## Rb2AgAsS4 in P-1, (010) surface, ending in Rb over S, from the bulk band edges
r2SCAN+rVV10 results
IP: 4.1 eV

## (011)-oriented Ag2SiO3 surface in P212121, no. 19, Ag-terminated, with half a layer of Ag and O beneath, from the bulk band edges
HSE06 results
IP: 5.3 eV

## (001)-oriented ErAsTe surface in Pnma, no. 62, Er-terminated, with Te beneath, from the bulk band edges
HSE06 results
remark: 4f levels left out
IP: 4.6 eV

## (110)-oriented cubic double perovskite Sr2GaSbO6 surface, terminated by half a layer of O, with Sr2GaSbO2 beneath, from the bulk band edges
HSE06 results
IP: 7.9 eV

## (001)-oriented Cu2MgSiTe3S surface in Cm, no. 8, terminated by half a layer of Cu, with Te beneath, from the bulk band edges
r2SCAN+rVV10 results
IP: 4.7 eV

## (001)-oriented Ag2S2O7 surface in P-1, no. 2, terminated by half a layer of O, with half a layer of O and S beneath, from the bulk band edges
r2SCAN results
IP: 7.8 eV

## (010)-oriented NdSBr surface in P21/c, no. 14, S-terminated, with Br beneath, from the bulk band edges
HSE06 results
remark: 4f levels left out
IP: 7.2 eV

## (001)-oriented Rb2S5 surface in P212121, no. 19, Rb-terminated, with S beneath, from the bulk band edges
r2SCAN+rVV10 results
IP: 3.7 eV

## ZnSn2O5 in Cmcm, (110) surface, ending in 2 O over O, from the bulk band edges
r2SCAN results
IP: 6.7 eV

## Ca10(PO4)6Se in P-3, (01-11) surface, ending in half a plane of O over half a plane of Ca, half a plane of O and O, from the bulk band edges
HSE06 results
IP: 5.4 eV

## (010)-oriented Cs2Mn3Te4 surface in Ibam, no. 72, Mn-terminated, with CsTe2 beneath, from the bulk band edges
HSE06 results
IP: 5.7 eV

## (10-1)-oriented C26H20N4O18Tb2 surface in P-1, no. 2, terminated by H (out of CH), with 2 H (out of CH2O), O, half a layer of C2H2O2, CO (out of CH2O), C (out of CH) and C2H beneath, from the bulk band edges
HSE06 results
remark: 4f levels left out
IP: 7.5 eV

## (100)-oriented half-Heusler ScPdSb surface in F-43m, no. 216, terminated by half a layer of Pd, with ScSb beneath, from the bulk band edges
HSE06 results
IP: 3.8 eV

## MgZn4O5 in P3m1, (10-10) surface, ending in Zn5O5 over Mg2Zn3O5, from the bulk band edges
HSE06 results
IP: 7.0 eV

## InPSe2S2 in C2, (100) surface, ending in S over Se, from the bulk band edges
HSE06 results
IP: 6.7 eV

## (110)-oriented C8H9CoNO6 surface in P-1, no. 2, terminated by H (out of HON), with 2 H (out of 3 H), H (out of 3 H), ON (out of HON) and 2 H beneath, from the bulk band edges
HSE06 results
IP: 5.9 eV